{"compound": "sphalerite-type ZnS(110), clean surface", "system": "etch step CH2F2(g) → CH2F (on 1 S) + F (on 1 Zn) (CH2F2 breaking its C-F bond), 1.22 nm² cell", "method": "r2SCAN+rVV10", "Bader charge of the reacting Zn atom at the transition state [e]": 1.08, "Bader charge of the reacting S atom at the transition state [e]": -0.83, "Bader charge of the reacting C atom at the transition state [e]": 0.85, "Bader charge of the reacting F atom at the transition state [e]": -0.70}